DFT results

La3PtBi (Pnma) by r2SCAN+rVV10 => N(EF) 0.76 per eV per atom
monoclinic Mg-Ag-Ga compound Mg4Ag3Ga2 (#12) by r²SCAN => CIE 1976 lightness 89, CIELAB a* 1, color parameter b* -1, C* (CIELAB color) 1
orthorhombic CsGeTe3Yb (#63) by r2SCAN+rVV10 => mean net atomic charge of Cs from Bader analysis 0.78 e, mean net atomic charge of Yb from Bader analysis 1.55 e, mean net atomic charge of Ge from Bader analysis 0.33 e, mean net atomic charge of Te from Bader analysis -0.88 e
trigonal cesium silver molybdenum chloride CsAgMoCl6 (#149) by r2SCAN+U+rVV10 => distance to the convex hull 92 meV per atom, ρ 3.10 g cm⁻³
Ba2V2O5 (P4/mmm) by r²SCAN => average spin moment ms per V site including the moments it induces 1.77 μB
tetragonal magnesium rhodium phosphide Mg2Rh2P (#127) by r²SCAN => mean net atomic charge of Mg from Bader analysis 1.58 e, mean net atomic charge of Rh from Bader analysis -1.33 e, mean net atomic charge of P from Bader analysis -0.49 e
tetragonal Ca4SbSi (#123) by r²SCAN => imaginary part of the interband dielectric function at 0.5 eV 0.63, imaginary part of the interband dielectric function at 0.75 eV 0.06, imaginary part of the interband dielectric function at 1 eV 0.11, imaginary part of the interband dielectric function at 1.25 eV 1.2, imaginary part of the interband dielectric function at 1.5 eV 3.0, imaginary part of the interband dielectric function at 2 eV 3.9
monoclinic C5H8O5Zn (#14) by r2SCAN+rVV10 => stiffness coefficient c44 26.2 GPa, stiffness coefficient c55 8.4 GPa, stiffness coefficient c66 8.4 GPa, stiffness coefficient c15 1.3 GPa, stiffness coefficient c25 0.3 GPa, stiffness coefficient c35 -5.8 GPa